Calculated properties

5-coordinate surface site on α-AlF3(01-12), top Al atom (originally bonded to 5 F) carrying 1 acac (the surface has 1 F fewer), surface unit cell of 1.92 nm² by r²SCAN+rVV10 -> Bader charge of the Al atom 2.66 e, total ligand charge from Bader analysis -0.81 e, outward movement of the Al atom 0.23 Å, shortest Al-surface bond distance, d_min 1.79 Å, number of bonds still linking the Al atom to the surface 5
bare α-Al2O3(0001), top Al atom (originally bonded to 3 O) carrying 3 CH3COO (the surface has 3 H on its O atoms), 1.37 nm² cell by r²SCAN+rVV10 (remark: a state may be metastable) -> Bader charge of the Al atom 2.61 e, total ligand charge from Bader analysis -2.64 e, outward movement of the Al atom 1.15 Å, shortest Al-surface bond distance, d_min 1.89 Å, number of bonds still linking the Al atom to the surface 3